DFT-HSE06 gives wolframite-type InVO4 (P2/c) (-1% biaxial strain in the (100) plane) a calculated minimum direct band gap of 3.097 eV.
DD-PBE0 predicts that InAl3As2P2 (No. 156) (-1% uniaxial strain along [11-20]) has a calculated minimum direct band gap of 2.239 eV.